1. amorphous SiO2 with 4.1 F per nm², C atom (bonded to 2 H, N and C; C-N 1.51 Å, C-C 1.52 Å) of intact adsorbed Hf(NEt2)4, coverage 0.69 per nm²: HSE06 ΔSCF on r²SCAN+rVV10 geometries (remark: its lab check passed, but had no case like this; one small patch, and a learned potential made the glass; the surface is metastable, as it has a lower form) BE(C 1s) relative to E_vac of the surface prior to adsorption (single-line experimental calibration) 291.82 eV
2. amorphous Al₂O₃ with 7.2 OH groups/nm², C atom (in a molecule with no bond to the surface; bonded to 3 H and C; one of 2 alike) of intact adsorbed SiMe3(NEt2), at a coverage of 0.90/nm²: HSE06 ΔSCF on r²SCAN+rVV10 geometries (remark: its lab check passed, but had no case like this; one small patch, and a learned potential made the glass; the surface is metastable, as it has a lower form) BE(C 1s) relative to E_vac of the surface prior to adsorption (single-line experimental calibration) 289.83 eV